When MnFe8Pt (Cmmm, orthorhombic) is calculated with DFT-PBEsol, the formation energy per atom is 0.02 eV per atom.
When CuAuAgIn (Pmm2, orthorhombic) is calculated with SevenNet-0 (machine-learned potential), the formation energy per atom is -0.04 eV per atom.
We ran DFT-r2SCAN on Fe6In2N (P4/mmm) (remark: doubtful) and found that its formation energy per atom is 0.06 eV per atom.
We ran DFT-PBEsol on Co6Ga5Ge (Cmmm, orthorhombic) (FM spin arrangement) and found that its formation energy per atom is -0.29 eV per atom.